unpassivated germanium (100) in the p(2×2) tilted-dimer structure, C atom (bonded to H and 2 C, and to Ge of the surface; one of 2 alike) of intact adsorbed benzene, surface coverage 0.78 nm⁻² by r2SCAN ΔSCF on r2SCAN+rVV10 geometries (remark: not checked against measurements) => core-level C 1s binding-energy shift (relative to C bonded to H and 2 C in gaseous C6H6) -1.30 eV, initial-state part of the C 1s shift (relative to C bonded to H and 2 C in gaseous C6H6) 0.97 eV, final-state (screening) part of the C 1s shift (relative to C bonded to H and 2 C in gaseous C6H6) -2.27 eV
alpha-quartz SiO2 [P3221], Al on Si's site next to interstitial H, net spin 1 μB at charge +1 and 0 μB at charge 0 by r²SCAN (remark: one charge would lose its carrier to a band; depends on the cell's size; such barriers missed their lab check, and real ones can be far lower) => classical barrier to hole trapping by the defect in charge state 0, from configuration-coordinate curves 0.20 eV
substitutional C on the Si site with added F near the SiO2/4H-SiC{0001} interface, 5.8 Å from the SiO2/4H-SiC(0001) Si-face interface (interface 1), on the 4H-SiC side by HSE06 (remark: one site in one model; includes a wider rearrangement of the stack; this method missed its lab check) => trap energy ET − EV for the +3/+1 transition, with EV of 4H-SiC 0.84 eV
step N2O* → NO* + N* on hfac-precovered Ru(0001) (1.3 hfac/nm²), 1.59 nm² cell, hfac: hexafluoroacetylacetonate by rev-vdW-DF2 => length of the breaking N-N bond at the TS 1.60 angstrom, imaginary frequency of the transition state (magnitude, rigid slab) 333 cm⁻¹, net Bader charge of the adsorbate at the transition state -1.15 e, ZPE(TS) − ZPE(reactant state) -0.02 eV
HfO2 (hafnium oxide) [No. 29], Lu replacing Hf (Lu_Hf), charge 0, spin 1/2, about C1 symmetry, nucleus: Hf with 7 O at 2.03 to 2.24 Å, 2.24 Å from the atom with the most spin by PBEsol on HSE06 geometries (remark: a lower, rearranged state exists; the defect's images may have set the spin's place; the electron may be partly the host's own; the isotropic part lacks core polarization) => isotropic hyperfine coupling constant of ¹⁷⁷Hf -6.58 MHz, ¹⁷⁷Hf dipolar HFC A_dip (A∥ = A_iso + 2A_dip) 0.48 MHz
H transfer from adsorbed SiH3CH3 to the surface, leaving adsorbed SiH2CH3, on Si-terminated C54-TiSi2(111) already bearing 1.7 C6H6 per square nanometer, in-plane cell area 1.82 nm² by rev-vdW-DF2 (remark: this method missed its lab check on clean surfaces' barriers) => Ea,rev (from separately adsorbed products) 0.40 eV
the aqueous equilibrium [In(C3H2O4)2(H2O)2]⁻ + C3H2O4²⁻ ⇌ [In(C3H2O4)3]³⁻ + 2 H2O, ligand, in any protonation state: malonate by ωB97M-V/C-PCM//B3LYP-D4 with no outer waters (remark: the same calculation in ωB97M-V/SMD missed its lab check; a structure keeps a stray imaginary mode) => common logarithm of the equilibrium binding constant at 25 °C 18.6
shorted ferroelectric capacitor whose IrO2(101) electrodes meet the P4mm PbZr0.5Ti0.5O3(001) film with their O planes, 11 cation planes thick, ending in PbO, ordered alloy, rutile IrO2 strained to fit the film, single domain by spin-polarized r2SCAN+rVV10 on geometries relaxed without spin (remark: the same calculation in HSE06 missed its lab check; the electrode is strained by up to 5.9%; an interface reacted) => Schottky barrier for electrons ΦBn (P away from the contact) 1.76 eV, electron Schottky barrier height with polarization pointing toward the interface 1.28 eV, hole barrier height for polarization directed away from the interface 1.05 eV, p-type Schottky barrier with polarisation pointing towards the interface 1.52 eV
the reaction Rh(EtCp)(cod)* → Rh(cyclo[C(CHCH3)CHCHCHCH])(cod)* + H* on Rh(211) precovered with 1.1 (EtCp) per nm², 1.78 nm² cell, cod: 1,5-cyclooctadiene by rev-vdW-DF2 => r(C···H) of the scissile bond in the transition structure 1.56 angstrom, imaginary frequency of the transition state (magnitude, rigid slab) 786 cm⁻¹, net Bader charge of the adsorbate at the transition state -0.34 e, ZPE(TS) − ZPE(reactant state) -0.20 eV
the reaction Pt(acac)2(g) + 3/4 Zn(C2H5)2(g) → Pt(s) + 3/4 Zn(g) + 7/4 Hacac(g) + 15/8 C2H4(g) + 1/2 CO(g), Hacac: acetylacetone (enol), acac: acetylacetonate by CCSD(T) with measured sublimation enthalpies => enthalpy of reaction at 298 K 0.53 eV
aniline adsorbed on Si(111), with one F on each top Si atom, coverage 0.87 × 10¹⁴ cm⁻², molecular state by r2SCAN+rVV10 (remark: the gap nearly closes, so it's sensitive to the cell and method; an idealized termination) => deformation energy of the substrate 0.09 eV, adsorbate deformation energy 0.00 eV, interaction energy of the strained adsorbate and surface in the distortion/interaction analysis -0.48 eV, nonlocal dispersion contribution to the adsorption energy -0.28 eV
amorphous In-Zn oxide (In:Zn = 5:1), O atom (bonded to 4 In at 2.16 to 2.43 Å), defect-free, quenched sample 4 by r²SCAN (remark: such values missed their lab check; a learned potential made the glass) => C_Q(¹⁷O) 2.19 MHz, EFG asymmetry parameter η 0.51
activated complex in the gas-phase protolytic reaction WBr5 + (CH3)3CNH2 → W((CH3)3CNH)Br4 + HBr, doublet PES by ωB97X-D3(BJ) => length of the forming H–Br bond 1.51 angstrom, H–Br Mayer bond order (forming bond) 0.75
θ-TaN(0001) capped by a complete NH layer in place of the next N plane, reaction N-H* + InMe3 → N-InMe2* + CH4 (first ligand exchange), A = 0.89 nm² per surface cell by r2SCAN+rVV10 (remark: its electronic state is in doubt) => zero-point vibrational energy (ZPVE) correction to the adsorption energy of the reactant before it reacts 0.03 eV, zero-point energy correction to the reaction energy from the separated reactants to the separated products -0.01 eV
amorphous In-Ga-Zn-O (In:Ga:Zn = 2:1:3), O atom (bonded to 3 In and 1 Ga; 2.98 Å from the defect) at interstitial H (charge -1; as H on metal; nearest metals Zn at 1.6 Å, In at 1.9 Å, In at 3.1 Å, In at 3.3 Å and Zn at 3.5 Å) by r²SCAN (remark: not checked against measurements; a learned potential made the glass; usually not the lowest form at this charge; without the cell's charged background, about 0.2 eV higher per unit of positive charge; with the core hole its sign may differ) => initial-state O 1s binding energy relative to the average for oxygen in the defect-free film -0.03 eV, O 1s BE shift (initial state only, same atom, defective minus pristine) 0.01 eV
InP (indium phosphide) [No. 216], [100] tensile test at a constant confining pressure of 4 GPa, other stresses relaxed, stress and strain measured from the hydrostatically compressed state by r²SCAN (remark: past the first instability in r2SCAN) => separation of the indium–phosphorus neighbours most extended by the load at 25% applied tensile strain 2.634 angstrom
fluorinated wurtzite ZnO(10-10), with 11.9 F per nm², surface O atom (bonded to H and 2 Zn; 1.8 Å below the adsorbate-free surface's top heavy atom) beside reacted HCl (split into Cl (on Zn) and H (on O)), coverage 0.75 per nm² by r2SCAN ΔSCF on r2SCAN+rVV10 geometries (remark: its lab check passed, but had no case like this; the surface is metastable, as it has a lower form; other products may be lower) => O 1s BE (vs. E_vac of the adsorbate-free surface, one-point calibration to experiment) 539.13 eV, ΔEB(O 1s) relative to the substrate line 1.96 eV, O 1s CLS in the initial-state approximation, relative to the substrate peak 0.77 eV, core-hole screening contribution to the O 1s BE shift relative to the substrate signal 1.19 eV
P replacing one Si atom near the interface of the Si4O5N2/Si(001) stack after H addition, 1.0 Å from interface 1 on the Si side by HISS (remark: one site in one model; not checked against measurements) => energy released on binding a free H atom, with the defect in charge state +1 both before and after 1.66 eV, energy released on binding a free H atom, with the defect in charge state 0 both before and after 3.11 eV, binding energy Eb with respect to a free H atom (EF at the Si VBM, Eb > 0 if bound) 2.17 eV, binding energy Eb with respect to a free H atom (EF at Si mid-gap, Eb > 0 if bound) 2.34 eV, binding energy Eb with respect to a free H atom (EF at the Si CBM, Eb > 0 if bound) 3.05 eV
4H-SiC(11-20) + 11.2 HCl/nm² (adsorbed on the bare surface), surface area of 1.07 nm² per cell by r2SCAN+rVV10 (remark: a rebuilt layer, which a real surface needn't reach; from a provisional projection) => mean ICOHP per H-C bond, added H with 1 C neighbors -8.41 eV, ICOBI-derived mean bond order of H–C bonds formed by added H having 1 C in the first coordination shell 0.88
near-interfacial nitrogen vacancy in the Si3N4/GaN(1-100) system, GaN side of interface 2, d = 0.5 Å, NN = 3 Ga + 1 Si by TASK (remark: one site in one model; a metastable level in HSE06; includes a wider rearrangement of the stack; not converged with the cell's size; the same calculation in HSE06 missed its lab check) => ε(+2/+1) − E_VBM, GaN 0.03 eV
amorphous In-Ga-Zn-O (In:Ga:Zn = 3:1:1), Zn atom (bonded to 4 O; to 3 O without the defect; 3.68 Å from the defect) at an O vacancy holding two H (charge 0; as two H on metals; the missing O was bonded to 3 In and 1 Zn; nearest metals In at 2.1 Å, In at 2.1 Å, Zn at 2.3 Å, In at 2.5 Å and Zn at 2.9 Å) by r²SCAN (remark: such values missed their lab check; a learned potential made the glass) => ⁶⁷Zn NMR quadrupolar coupling parameter C_Q 38.7 MHz, EFG asymmetry parameter η 0.20
substitutional zinc (Zn_Hf) near the interface in an amorphous HfO2-on-In3GaZn2O8 stack, both layers amorphous, at a depth of 0.9 Å in amorphous HfO2 from interface 2, 8-fold coordinated by O by HSE06 (remark: one site in one model; a metastable level; includes a wider rearrangement of the stack; involves a charge at which the stack's own anions bond to each other; this method missed its lab check; includes rebonding) => ΔQ between the relaxed geometries of charge states 0 and -1 18.4 amu^½ Å
amorphous InGaZnO4 of low density (5.53 g/cm³), O atom (bonded to 2 In, 1 Ga and 1 Zn; 2.79 Å from the defect) at two interstitial H from a split H2 (charge 0; as one H on metal and a hydroxyl; the metals nearest to either H are Zn at 1.6 Å, Ga at 2.4 Å, Zn at 2.5 Å, Ga at 2.6 Å and Zn at 2.7 Å) by HSE06 on r2SCAN geometries (remark: such values missed their lab check; a learned potential made the glass) => C_Q(¹⁷O) 1.86 MHz
the reaction CCHCHCHC* → CHCHC* + CHC* on Sc/Si-terminated ScSi(010) (axes c < a < b) by r2SCAN+rVV10//rev-vdW-DF2 (remark: not checked against measurements) => reaction energy with each species adsorbed separately 0.55 eV
ordered Hf0.5Zr0.5O2 [No. 7], C–Al complex (C_O–Al_Zr), polar orthorhombic phase, Hf and Zr in alternate (001) planes, charge 0, spin 1/2, on the O site with 1 Hf and 2 Zr at a mean 2.11 Å, about C1 symmetry, nucleus: O with 1 C at 1.48 Å, 1 Zr at 2.11 Å and 2 Hf at 2.21 to 2.84 Å, 1.48 Å from the atom with the most spin by DD-PBE0 on HSE06 geometries => ¹⁷O isotropic hyperfine coupling constant -4.58 MHz, electron–nuclear dipolar coupling constant T for ¹⁷O (A∥ = A_iso + 2T) -10.6 MHz, ¹⁷O quadrupolar coupling constant CQ -7.27 MHz, spin-up minus spin-down electron count in the atom's Voronoi cell 0.063 electrons
clean InN(000-1)-(2×2) with In adatoms, reaction AlCH3(g) → AlCH3* (adsorption of a growth species), A = 1.30 nm² per surface cell by r2SCAN+rVV10 (remark: not checked against measurements; a bond of the slab itself opens) => adsorption energy E_ads (negative if bound) -5.99 eV
amorphous In-Ga-Zn-O (In:Ga:Zn = 4:1:1), In atom (with a share of the trapped electrons; neighbours O at 2.18, 2.22, 2.24 and 2.45 Å; nearest metal Ga at 2.68 Å; 1.72 Å from the defect) at an O vacancy holding one H (charge -1; as H on metal; the missing O was bonded to 1 In and 2 Ga; nearest metals Ga at 1.6 Å, In at 1.7 Å, Ga at 2.1 Å, In at 3.5 Å and In at 3.6 Å) by LAK on r2SCAN geometries (remark: such values missed their lab check, which had only other elements; a learned potential made the glass; it may ionize in a larger cell; metals trap two of the electrons, and in HSE06 such forms are almost never as stable as charge +1) => ¹¹⁵In NMR quadrupolar coupling parameter C_Q -276 MHz, EFG asymmetry parameter η 0.30
amorphous In-Ga-Zn-O (In:Ga:Zn = 2:3:1), In atom (bonded to 4 O; 3.52 Å from the defect) at interstitial H (charge +1; as a hydroxyl; nearest metals Ga at 2.4 Å, Ga at 2.7 Å, Ga at 2.7 Å, Ga at 3.4 Å and In at 3.5 Å) by HSE06 on r2SCAN geometries (remark: such values missed their lab check, which had only other elements; a learned potential made the glass) => ¹¹⁵In NMR quadrupolar coupling parameter C_Q 203 MHz
elementary step *HCOOH → *COOH + *H on Ir(211) in the presence of 1.6 adsorbed MeCp per nm², in-plane cell area 1.82 nm² by harmonic transition-state theory on r2SCAN+rVV10//rev-vdW-DF2 (remark: the same calculation in rev-vdW-DF2 missed its lab check on clean surfaces' barriers; any barrier to entering the layer is left out) => base-10 logarithm of the reaction probability per incident gas molecule at 300 °C, if not blocked by the layer 0.0
transformation of Mo(O)2(OH)(NHMo(O)2(OH)) into Mo(O)2(OH)(NH2) and Mo(O)2Cl(OH) by reaction with HCl under aqueous conditions, solutes in molecular (undissociated) form, 1 M in pure water, implicit solvation only by LC-ωPBE-D3(BJ)/SMD//B3LYP-D4 (remark: checked against only a few measurements) => change in Gibbs energy on reaction at 25 °C -76.0 kJ/mol
bare amorphous Al2O3, surface O atom (bonded to 4 Al; 2.6 Å below the adsorbate-free surface's top heavy atom; one of 2 alike) beside reacted GaMe3 (split into C2H6Ga (on O) and CH3 (on Al)), coverage 0.90 per nm² by HSE06 ΔSCF on r2SCAN+rVV10 geometries (remark: its lab check passed, but had no case like this; one small patch, and a learned potential made the glass; other products may be lower) => O 1s BE (vs. E_vac of the adsorbate-free surface, one-point calibration to experiment) 537.08 eV, ΔEB(O 1s) relative to the substrate line 0.25 eV
Cu [Fm-3m], adsorbed atomic I on the (111) surface, unreconstructed, with the A step (close-packed, with a square microfacet), on the vicinal (557) surface with terraces 12.4 Å wide, one I per 7.6 Å of step, with I in the terrace's middle, in an hcp hollow, bonded to 3 Cu of the terrace by r2SCAN+rVV10 on rescaled PBEsol geometries (remark: not checked against measurements) => relative energy ΔE with respect to the most favorable terrace site 0.03 eV